La3Al11 (space group C2/m, monoclinic), neutral aluminum vacancy defect (10-fold site), 28-atom cell, La-rich / GGA-PBEsol / formation energy E_f 0.63 eV
Mg2Zn3O5 (space group R3m, rhombohedral), neutral interstitial magnesium, 30-atom cell, from the pure elements / PET-OMat-S (machine-learned potential) / formation energy E_f 0.75 eV
Ag (space group Fm-3m), neutral N interstitial, 27-atom cell, from the pure elements / GGA-PBE (remark: doubtful: it includes the strain energy of another functional's geometry) / formation energy E_f 3.61 eV
Ba2LaCu2TaO8 (space group P4/mmm), neutral H interstitial, 28-atom cell, from the pure elements / GGA-PBEsol / formation energy E_f 2.82 eV
hcp Cu (space group P63/mmc), neutral Cu vacancy, 36-atom cell, from the pure elements / MACE-MPA-0 (machine-learned potential) / formation energy E_f 1.06 eV; vs measured: Cu (Fm-3m): vacancy formation energy = 1.15 eV
TiNbAlC (space group P-6m2, hexagonal), neutral titanium vacancy defect, 32-atom cell, from the pure elements / GGA-PBEsol / formation energy E_f 5.16 eV
As2Se3, neutral selenium antisite on the arsenic site (6-fold site) in a sheet, 30-atom cell, Se-rich / LDA (remark: doubtful) / formation energy E_f 1.02 eV
Pt (space group Fm-3m), neutral H interstitial, 27-atom cell, from the pure elements / GGA-PBE (remark: doubtful: it includes the strain energy of another functional's geometry) / formation energy E_f 0.83 eV
EuCoPdAl9 (space group P-6m2, hexagonal), neutral aluminum vacancy defect (2-fold site), 24-atom cell, from the pure elements / PET-OMat-S (machine-learned potential) / formation energy E_f 1.26 eV
Rb2Zr3OF12 (space group R-3m), neutral Rb vacancy (site 3 of 3), 36-atom cell, from the pure elements / PET-OMat-S (machine-learned potential) / formation energy E_f 5.49 eV
ScGaO3 (space group R3c, rhombohedral), neutral scandium vacancy defect, 40-atom cell, from the pure elements / LDA (remark: doubtful: it includes the strain energy of another functional's geometry) / formation energy E_f 14.16 eV
WMoS2Te2 (space group P-6m2, hexagonal), neutral molybdenum vacancy defect, 24-atom cell, from the pure elements / GGA-PBE (remark: doubtful: it includes the strain energy of another functional's geometry) / formation energy E_f 2.55 eV
Sr4SiIBr3 (space group P-43m, cubic), neutral bromine vacancy defect, 36-atom cell, from the pure elements / revPBE (remark: doubtful: it includes the strain energy of another functional's geometry) / formation energy E_f 3.30 eV
Ge2SbAsTe5 (space group P3m1, trigonal), neutral antimony antisite on the arsenic site, 36-atom cell, from the pure elements / LDA (remark: doubtful: it includes the strain energy of another functional's geometry) / formation energy E_f -0.43 eV
half-Heusler ScPtSb (space group F-43m, cubic), neutral platinum vacancy defect, 24-atom cell, from the pure elements / LDA (remark: doubtful: it includes the strain energy of another functional's geometry) / formation energy E_f 2.54 eV
InGaP2 (space group Pm, monoclinic), neutral indium vacancy defect (site 2 of 3), 24-atom cell, from the pure elements / TPSS (remark: doubtful: it includes the strain energy of another functional's geometry) / formation energy E_f 3.26 eV